Calculated properties

Task: estimate the GGA-PBEsol result for BaSbH (space group P1).
Answer: energy of formation -0.66 eV per atom

Task: estimate the r²SCAN result for Ba3SrCu4O8 (space group Cm).
Answer: energy of formation -1.89 eV per atom

Task: estimate the GGA-PBEsol result for Al2CuCo3 (space group Cm).
Answer: energy of formation -0.19 eV per atom

Task: estimate the HSE result for VNi7 (space group Fm-3m) (remark: doubtful).
Answer: energy of formation -0.06 eV per atom

Q: What does LDA give for RuTi3 (space group Pm-3n)?
A: The energy of formation is -0.30 eV per atom.

Q: What does LDA give for Al2Ru3B2 (space group Cmmm) (remark: doubtful: it includes the strain energy of another functional's geometry)?
A: The energy of formation is -0.48 eV per atom.

Task: estimate the HSE result for ZrTaHf2S8 (space group P3m1) (remark: doubtful: it includes the strain energy of another functional's geometry).
Answer: energy of formation -1.56 eV per atom

Task: estimate the GGA-PBEsol result for Hf3Pt2PdAl3 (space group P-62m).
Answer: energy of formation -0.94 eV per atom

Q: What does SevenNet-0 (machine-learned potential) give for SbGaCl6 (space group R-3)?
A: The energy of formation is -0.95 eV per atom.

Task: estimate the rev-vdW-DF2 result for PbTl2Br4 (space group C2/m) (remark: doubtful: it includes the strain energy of another functional's geometry).
Answer: energy of formation -1.06 eV per atom

Task: estimate the GGA-PBEsol result for SnB2VO6 (space group R-3).
Answer: energy of formation -2.15 eV per atom

Task: estimate the LDA result for Bi2TeO6 (space group Cmce) (remark: doubtful: it includes the strain energy of another functional's geometry).
Answer: energy of formation -1.50 eV per atom

Q: What does r²SCAN give for Ni14CoPt (space group Amm2)?
A: The energy of formation is 0.00 eV per atom.

Task: estimate the LDA result for Sn2Pb2SeTe3 (space group C2/m) (remark: doubtful: it includes the strain energy of another functional's geometry).
Answer: energy of formation -0.32 eV per atom

Task: estimate the r²SCAN result for Al3Ni2Mn (space group P4/mmm).
Answer: energy of formation -0.56 eV per atom

Q: What does PET-OMat-S (machine-learned potential) give for Ni8Mo (space group I4/mmm)?
A: The energy of formation is -0.05 eV per atom.

Q: What does GGA-PBEsol give for Ga6AuCa (space group P4/mmm)?
A: The energy of formation is -0.34 eV per atom.

Q: What does r²SCAN give for Ta3Pd2 (space group I4/mmm)?
A: The energy of formation is -0.31 eV per atom.

Q: What does r²SCAN give for Ni3Cu3V2 (space group Pmmm)?
A: The energy of formation is 0.05 eV per atom.

Task: estimate the rev-vdW-DF2 result for KTaI6 (space group C2/m).
Answer: energy of formation -0.99 eV per atom

Q: What does r²SCAN give for Zn4Pb4Se7Te (space group P3m1)?
A: The energy of formation is -0.58 eV per atom.

Q: What does r²SCAN give for Ga2BAs2Sb (space group P3m1)?
A: The energy of formation is -0.05 eV per atom.

Q: What does HSE give for In2Mg2O5 (space group P6_3/mmc) (remark: doubtful: it includes the strain energy of another functional's geometry)?
A: The energy of formation is -2.08 eV per atom.

Task: estimate the GGA-PBEsol result for SnHgCd2Te4 (space group P1).
Answer: energy of formation -0.23 eV per atom

Task: estimate the HSE result for Al4ScN5 (space group Immm) (remark: doubtful: it includes the strain energy of another functional's geometry).
Answer: energy of formation -1.45 eV per atom

Q: What does GGA-PBEsol give for Al2InTlPo4 (space group P4/nbm)?
A: The energy of formation is -0.20 eV per atom.

Q: What does WC give for Zn2LaSrSi2 (space group P-3m1)?
A: The energy of formation is -0.58 eV per atom.

Task: estimate the PBEsol+D3(BJ) result for InZnLa (space group P6_3mc) (remark: doubtful: it includes the strain energy of another functional's geometry).
Answer: energy of formation -0.45 eV per atom

Task: estimate the GGA-PBEsol result for TiLa2SrO6 (space group R-3).
Answer: energy of formation -3.29 eV per atom

Q: What does TM give for rutile WO2 (space group P42/mnm) (remark: doubtful: it includes the strain energy of another functional's geometry)?
A: The energy of formation is -1.83 eV per atom.
Measurements on WO2 (P21/c) find a formation enthalpy of -570 kJ/mol (298 K).

Task: estimate the r²SCAN result for Ruddlesden–Popper Nb2SrLi2O7 (space group I4/mmm).
Answer: energy of formation -2.98 eV per atom

Q: What does HSE give for Sb2Te3 (space group R-3c) (remark: doubtful: it includes the strain energy of another functional's geometry)?
A: The energy of formation is -0.01 eV per atom.
When Sb2Te3 (rhombohedral, R-3m) is measured, the formation enthalpy is -0.117 eV/atom (298 K).